First-principles data

- (110) B2 CoFe surface (Pm-3m), film thickness 12.1 Å: DFT-LDA DOS within ~0.2 eV of EF 0.828 states/eV per atom, spin polarization near the Fermi level -57.12 %, maximum site-projected spin moment 2.795 μ_B